crystal  symmetry  case  method  substitution energy [eV]
cubic AlZn$_7$  Fm$\bar{3}$m, #225  Hg substituting for Al (Hg$_{Al}$), 1 in 4  hybrid DFT (HSE06)  0.26